Within r2SCAN, filled skutterudite PrRu4Sb12 is found to have a free-carrier plasma frequency of 1.83 eV, a root-mean-square Fermi velocity of 2.37 ×10⁵ m/s and an interconnect figure of merit ρλ of 39.0 ×10⁻¹⁶ Ω m². Within r2SCAN+U, NiTi3Sn2(PO4)6 in R3 is found to have a distance to the convex hull of 4 meV/atom, a density of 3.59 g/cm³ and an energy of formation including the spin-orbit interaction of -2.558 eV/atom. Within r2SCAN, Tb2HfS5 in Pnma, orthorhombic is found to have a Hf–S nearest-neighbor distance of 2.51 Å and a Tb–S nearest-neighbor distance of 2.82 Å. HgGaBr in P3m1, trigonal was studied in r2SCAN+rVV10, where its enthalpy of formation equals -0.28 eV/atom. CsRuSe2 in C2/c was studied in r2SCAN+rVV10, where its ΔE to next VB (same spin) equals 0.14 eV. Within r2SCAN+rVV10, C6H4N4S in Pbcn, orthorhombic is found to have a distance to the convex hull of 251 meV/atom, a cohesive energy of 5.10 eV/atom and a density of 1.67 g/cm³. Within r2SCAN+rVV10, La4CBiTe in Cmcm, orthorhombic is found to have a density of states at the Fermi energy including spin-orbit interaction of 0.59 per eV per atom. Within r2SCAN+U, Li2V3O6 in P1 is found to have a calculated energy gap of 0.87 eV. Within r2SCAN, Fe2Co2Pt3 in Cmmm, orthorhombic is found to have a free-carrier plasma frequency of 5.33 eV, a root-mean-square Fermi velocity of 5.54 ×10⁵ m/s, an interconnect figure of merit ρλ of 11.6 ×10⁻¹⁶ Ω m², an ω_p,min of 4.60 eV, a largest principal value of ω_p of 6.11 eV and a ρ_0λ along the best axis of 7.56 ×10⁻¹⁶ Ω m². Within r2SCAN, Fe2Rh3Pd2 in Cmmm is found to have a free-carrier plasma frequency of 4.91 eV, a root-mean-square Fermi velocity of 3.75 ×10⁵ m/s, an interconnect figure of merit ρλ of 8.65 ×10⁻¹⁶ Ω m², an ω_p,min of 1.22 eV, a largest principal value of ω_p of 5.96 eV and a ρ_0λ along the best axis of 5.86 ×10⁻¹⁶ Ω m². ZnNiO2 in R-3m was studied in r2SCAN+U, where its total magnetic moment per atom equals 0.00 μB per atom. Ca2Fe2O5 (dicalcium ferrite) in Fmmm, orthorhombic was studied in r2SCAN+SOC, where its anisotropy constant K equals 0.13 MJ/m³ and its magnetocrystalline anisotropy energy equals 0.046 meV per magnetic atom. Hf3AlO in Cmcm, orthorhombic was studied in r2SCAN, where its bulk modulus equals 159 GPa. Ba6NiPdAu2 in R3 was studied in r2SCAN, where its elastic stiffness C15 equals 0.4 GPa. Within r2SCAN, Mg6Ni5 in Immm, orthorhombic is found to have a free-carrier plasma frequency of 4.14 eV, a root-mean-square Fermi velocity of 5.34 ×10⁵ m/s, an interconnect figure of merit ρλ of 16.7 ×10⁻¹⁶ Ω m², an ω_p,min of 3.21 eV, a largest principal value of ω_p of 4.87 eV and a ρ_0λ along the best axis of 12.8 ×10⁻¹⁶ Ω m². Sr2Rh2Al in C2/c was studied in r2SCAN, where its EFG tensor eigenvalue V_zz for Sr equals 7.86 ×10²¹ V/m², its EFG asymmetry parameter η at the Sr site equals 0.97, its magnitude of e²qQ/h at the Sr site equals 58.0 MHz, its highest pure quadrupole resonance frequency of strontium equals 8.89 MHz, its EFG tensor eigenvalue V_zz for Rh equals -10.8 ×10²¹ V/m² and its EFG asymmetry parameter η at the Rh site equals 0.10.